{"formula": "InGaAl5PAs6", "sg": "Cm, no. 8", "xc": "DFT-PBEsol", "remark": "doubtful: it includes the strain energy of another functional's geometry", "formation energy referenced to the P1 phases of In2Al5PAs6 and Ga2Al5PAs6 [meV atom⁻¹]": 1.406}